Calculated properties

compound  symmetry  functional  calculated band gap [eV]
Mg3V7C8  I4/m  DFT-r2SCAN  0.0